Simulation summary

r²SCAN run on IrSnCa2O6 (space group P21/c) finished: mean Bader basin volume (Ca) = 11.2 Å³, mean Bader basin volume (Sn) = 9.8 Å³, mean Bader basin volume (Ir) = 12.3 Å³, mean Bader basin volume (O) = 12.5 Å³